formula & space group & case & method & Sb displacement from the ideal lattice site [angstrom] \\
\hline
ZnInGaO4 & R3m & Sb on Zn's site, ordered model, charge +1 & DFT-r2SCAN & 0.20 \\